DFT results

According to r2SCAN, orthorhombic NiGe(001) in Pnma (no spin) has a surface energy γ of 1.46 J m⁻². According to r2SCAN, ordered Sr5.75Ca0.25HfO8(110) in Cmmm has a surface energy γ of 0.66 J m⁻². At the r²SCAN+D4 level, Ta2Te(001) in P4/nmm shows a surface energy γ of 0.20 J m⁻². According to r2SCAN, elpasolite YNaRb2F6(110) in Fm-3m has a surface energy γ of 0.40 J m⁻².